Computed values

Calculations on SrO (100) [Fm-3m] with a FePd (001) [P4/mmm] overlayer with r2SCAN+rVV10 yield a shortest nearest-neighbor distance across the interface of 2.11 Å and a dipole-induced potential shift at the interface of 3.72 eV. With r2SCAN+rVV10, we obtain for ZnSb (001) [Pbca] with a CuSbS2 (001) [Pnma] overlayer a work of separation of 0.598 J m-2, a shortest nearest-neighbor distance across the interface of 2.48 Å and a dipole-induced potential shift at the interface of 0.322 eV.